Simulation summary

Q: What does r2SCAN+rVV10 give for ordered ZnTe0.8S0.2 (Imm2)?
A: The 44 component of the elastic stiffness tensor in Voigt notation is 36.5 GPa, the 55 component of the elastic stiffness tensor in Voigt notation is 36.2 GPa and the 66 component of the elastic stiffness tensor in Voigt notation is 17.3 GPa.

Q: What does r²SCAN give for brown phase BaNd2CuO5 (remark: 4f levels left out; 4f moments left out)?
A: The pressure coefficient of the band gap dE_g/dP is 5.5 meV/GPa, the calculated change in band gap per unit volumetric strain is -0.73 eV, the fractional change in magnetic moment per fractional change in volume is 0.10 and the incompressibility K is 134 GPa.

Q: What does HSE give for KNa2NpO5 (Immm)?
A: The calculated Eg^dir is 3.24 eV, the calculated fundamental gap including spin–orbit effects is 2.66 eV and the calculated minimum direct band gap with spin-orbit coupling is 2.82 eV.

Q: What does r2SCAN+U give for Na2NiO3 (Fddd)?
A: The electron effective mass me* along the c direction is 2.9 m_0, the electron m* (∥ b) is 3.7 m_0 and the effective mass of electrons along the crystallographic a axis is 4.6 m_0.

Task: estimate the HSE result for C11H16Cl2N2O2Zn (P-1).
Answer: calculated band gap 3.50 eV

Q: What does r²SCAN give for HfAu4 (Pnma)?
A: The unscreened plasma frequency is 3.72 eV, the root mean square (RMS) electron velocity on the Fermi surface is 5.45 ×10⁵ m/s, the bulk resistivity × electron mean free path is 21.9 ×10⁻¹⁶ Ω m², the lowest Drude plasma frequency is 2.81 eV, the plasma frequency along the direction where it is highest is 4.70 eV and the resistivity–mean free path product along the best axis is 14.6 ×10⁻¹⁶ Ω m².

Q: What does r2SCAN+rVV10 give for ScNpBr6 (C2/m)?
A: The shortest Sc–Br bond length is 2.65 Å and the shortest Np–Br bond length is 2.87 Å.

Task: estimate the HSE result for C15H9BrClN2O3Re (P-1).
Answer: calculated Eg^dir 2.67 eV, calculated fundamental gap including spin–orbit effects 2.52 eV and calculated minimum direct band gap with spin-orbit coupling 2.56 eV